## orthorhombic MnBi2 (Pnnm, #58)
DFT (PBEsol) results
remark: not the ground state
total magnetic moment per atom: 0.92 Bohr magnetons per atom

## trigonal CaOsRuO6 (P312, #149), in the SrOsRuO6 lattice
DFT (PBEsol) results
remark: doubtful
total magnetic moment per atom: 0.00 Bohr magnetons per atom

## CrFe2Pd2 (Fmmm)
r2SCAN meta-GGA results
remark: doubtful
total magnetic moment per atom: 0.61 Bohr magnetons per atom

## trigonal Mn2SiMoC4 (P3m1, #156)
HSE06 hybrid DFT results
total magnetic moment per atom: 0.84 Bohr magnetons per atom

## tetragonal Fe2MnCo5Al4 (I4/mmm, #139)
r²SCAN+rVV10 results
total magnetic moment per atom: 1.24 Bohr magnetons per atom

## orthorhombic CrFePd8Au2 (Fmmm, #69)
DFT (PBEsol) results
remark: not the ground state
total magnetic moment per atom: 0.56 Bohr magnetons per atom

## L12 Ni3Co
AM05+SOC results
total magnetic moment per atom: 0.91 Bohr magnetons per atom
measured: Co0.25Ni0.75 (alloy, fcc, Fm-3m): saturation moment per atom 0.876 μB (298 K)

## tetragonal MnPtNi2 (I-4m2, #119)
r2SCAN meta-GGA results
total magnetic moment per atom: 1.39 Bohr magnetons per atom

## monoclinic ZrMoSe2Te2 (P2/m, #10)
revTPSS results
total magnetic moment per atom: 0.11 Bohr magnetons per atom

## monoclinic MnCo2Ni2 (C2/m, #12)
WC results
total magnetic moment per atom: 1.11 Bohr magnetons per atom

## tetragonal Sr2CrTaO6 (I4/m, #87)
HSE06 hybrid DFT results
remark: not the ground state
total magnetic moment per atom: 0.30 Bohr magnetons per atom

## hcp Co (P63/mmc), -1% uniaxial strain along [1-100]
mBEEF results
remark: doubtful: this method may have relaxed the cell to another structure than the given one
total magnetic moment per atom: 1.93 Bohr magnetons per atom
measured: unstrained Co (P63/mmc): saturation moment per atom 1.715 μB (extrapolated to 0 K)

## CoPd8 (I4/mmm)
HISS results
total magnetic moment per atom: 0.60 Bohr magnetons per atom

## cubic Ba2TiMnO6 (Fm-3m, #225), in the Ba2ZrMnO6 lattice
r²SCAN+rVV10 results
total magnetic moment per atom: 0.30 Bohr magnetons per atom

## monoclinic VCl2 (C2/m, #12), +1.5% [010]/[001] shear strain
HSE06+D3(BJ) results
total magnetic moment per atom: 0.00 Bohr magnetons per atom

## rhombohedral YNiO3 (R-3c, #167), in the LaNiO3 lattice
PBEsol+SOC results
total magnetic moment per atom: 0.12 Bohr magnetons per atom